Computed values

Q: What does DFT-r2SCAN give for a neutral Sb vacancy (site 5 of 6) in In7AsSb6 (R3m) (42-atom cell)?
A: The density of states N(E) averaged over approximately E_F ± 0.4 eV is 0.121 states/eV per atom.

Q: What does PET-OMAD-S+D3(BJ) (machine-learned potential) give for Al1 Ga3 In2 Se6 (Cm)?
A: The formation energy is -0.48 eV/atom.